BaMgN$_{12}$ (space group F222) by DFT-HSE06 (remark: doubtful: the cell and its end members may not have kept one structure) => ΔH$_{mix}$ relative to BaN$_6$ (Fddd) and MgN$_6$ (Fddd) 64.33 meV per atom